DFT results

Q: What does r²SCAN+rVV10 give for Au₃F₁₈Sb₂ (P2₁/c)?
A: The shear modulus is 10.8 GPa, the modulus of elasticity is 29.0 GPa, the Poisson's ratio is 0.34, the crystallographic density Dx is 6.10 g/cm3, the bulk modulus of elasticity is 28.9 GPa and the AU is 1.9.

Q: What does r²SCAN+rVV10 give for CaGaI₃ (C2/m)?
A: The EFG Vzz (Ca) is 0.51 ×10²¹ V/m², the asymmetry parameter of the electric field gradient at Ca is 0.12, the magnitude of the Ca quadrupole coupling constant is 0.503 MHz, the highest-frequency Ca NQR line is 0.108 MHz, the EFG Vzz (Ga) is 1.00 ×10²¹ V/m² and the asymmetry parameter of the electric field gradient at Ga is 0.39.

Task: estimate the hybrid DFT (HSE06) result for CoMgO₈P₂Sr (P1̄).
Answer: theoretical min. direct gap 4.83 eV

Task: estimate the r²SCAN shifted to the HSE06 gap+SOC result for TlP2IO8 (C2/m).
Answer: index of refraction at 31° to the a-axis for a wavelength of 589 nm 2.01, real part of the refractive index for E ∥ b at 589 nm 2.13 and refractive index n for 589 nm light polarised at 26° to the c axis 2.17